| formula | system | theory | remark | result |
|---|---|---|---|---|
| amorphous SiO2 surface at a coverage of 4.1 OH per nm² | Si atom (in C2H6Si; bonded to 2 C, and to 2 O of the surface) of the adsorbed product of the step O-H* + O-SiMe2(NMe2)* → (O)2SiMe2* + HNMe2 (earlier: SiMe2(NMe2)2 binds at O-H and loses NMe2 as HNMe2), adsorption density 0.69 nm⁻² | r2SCAN+rVV10 | one small patch, and a learned potential made the glass; the surface is metastable, as it has a lower form; the product may have lower forms | shortest Si-C bond distance 1.84 Å; maximum bond distance r_max(Si–C) 1.85 Å; closest Si–O contact distance to the surface 1.65 Å; maximum Si–O bond distance to the substrate 1.68 Å; perpendicular height above the outermost heavy atom of the adsorbate-free substrate 0.6 Å |
| HfO2(001) (monoclinic, fluorinated, bridging F: 7.6 nm⁻²) | Si atom (in C3H9Si; bonded to 3 C, and to O of the surface) of reacted SiMe3Cl (split into C3H9Si (on O) and Cl (on Hf)), adsorption density 0.95 nm⁻² | r2SCAN+rVV10 | one of several forms of this termination; the surface is metastable, as it has a lower form; other products may be lower | shortest Si-C bond distance 1.86 Å; maximum bond distance r_max(Si–C) 1.87 Å; r(Si_ads–O_surf) 1.72 Å; perpendicular height above the outermost heavy atom of the adsorbate-free substrate 1.6 Å |